First-principles data

[DFT-LDA] ScYGe2O7 [C2, monoclinic]: computed minimum direct band gap = 4.123 eV